orthorhombic Mo₃CuCaLiNa₂O₁₂ [Ibca] / HSE06 / calculated band-gap energy 2.39 eV
cubic barium technetium oxide BaTcO₃ [Pm-3m] / r²SCAN / calculated band-gap energy 1.45 eV
rhombohedral bismuth telluride Bi₂Te₃ [R-3m] / evGW0 / calculated band-gap energy 1.21 eV [experiment: band gap 0.15 eV (0 K)]
monoclinic magnesium indium oxide Mg₉In₂O₁₂ [C2/m] / HSEsol / calculated band-gap energy 5.08 eV
orthorhombic radium gallium selenide Ra₂Ga₂Se₅ [Pbca] / HSE06 / calculated band-gap energy 2.56 eV
orthorhombic potassium sodium carbide KNaC₂ [Pnma] / HSE06 / calculated band-gap energy 5.46 eV
Zn2GeTe4 [P-3m1] / HSE06 / calculated band-gap energy 0.00 eV
Hg3Cd2Be5Te10 [I-42d] / r2SCAN+rVV10 / calculated band-gap energy 1.51 eV
monoclinic ThSiC₂ [P2₁/c], spin-unpolarized / r²SCAN / calculated band-gap energy 0.70 eV
monoclinic PbGe₁₂Si₁₁O₄₈ [C2] / HSE06 / calculated band-gap energy 4.55 eV
RbClO4 [I41/amd] / HSE06 / calculated band-gap energy 7.77 eV
cubic praseodymium aluminum vanadium oxide Pr₃Al₃V₂O₁₂ [Ia-3d] / r²SCAN (remark: 4f levels left out) / calculated band-gap energy 0.89 eV
BaSr2Ca2Si2N6 [C2/c] / HSE06 / calculated band-gap energy 2.80 eV
monoclinic GaSr₃NaSb₂Te₂ [P2₁/c] / r2SCAN+rVV10 / calculated band-gap energy 1.13 eV
SrAg2O2 [I41/amd] / HSE06 / calculated band-gap energy 2.66 eV
tetragonal CuBi₂NdO₄Cl₂ [I-4m2] / HSE06 (remark: 4f levels left out) / calculated band-gap energy 1.88 eV